Simulation summary

## substitutional Cu at the Ni site of the Σ5 (210)[001] symmetric tilt grain boundary in CsCl-type NiAl, solute on the Ni site 0.3 Å away from the interface plane, boundary area of 0.73 nm² per solute atom
DFT (r2SCAN) results
remark: not checked against measurements
segregation energy from substitutional solution in the NiAl bulk (negative when the solute is bound): -0.31 eV

## Cu on the Al site at the coincidence interface between NiAl(110) and Ta-terminated TaN(0001) in the WC structure, A = 1.51 nm² per solute, coincidence lattice of 13:20 surface meshes, azimuthal rotation 16.1°, TaN strained by 1.5% and -0.6%
DFT-PBEsol results
remark: not checked against measurements; an idealized interface, with no sites tried inside the TaN
E_seg at the most stable segregation site, relative to a substitutional site in bulk NiAl (negative if bound): -0.53 eV

## interfacial Ti replacing Ni in the CSL-matched interface of NiAl(110) with a two-layer graphene stack, solute substituted into the most highly compressed Ni site, one per 1.04 nm², 9:20 surface cells matched, rotation angle 30°, graphene strains 0.8% and -1.2%
r²SCAN+rVV10 results
remark: not checked against measurements; an idealized interface, with no sites tried inside the graphene
segregation energy from substitutional solution in the NiAl bulk (negative when the solute is bound): -0.45 eV

## P substituting for Al at the coincidence interface of NiAl(110) with N-terminated wurtzite AlN(000-1), substituting on the most compressed Al site, one solute atom per 0.93 nm², matched at 8:11 surface cells, rotated by 12.4°, AlN strained by 3.7% and -2.7%
DFT (r2SCAN) results
remark: not checked against measurements; an idealized interface, with no sites tried inside the AlN
segregation energy from substitutional solution in the NiAl bulk (negative when the solute is bound): -1.16 eV

## Mo substituting for Ni at the coincidence interface of NiAl(110) with Ru(0001), substituting on the most compressed Ni site, one solute atom per 0.93 nm², matched at 8:15 surface cells, rotated by 30°, Ru strained by -0.2% and -2.2%
DFT (r2SCAN) results
remark: not checked against measurements; an idealized interface, with no sites tried inside the Ru
segregation energy from substitutional solution in the NiAl bulk (negative when the solute is bound): -0.05 eV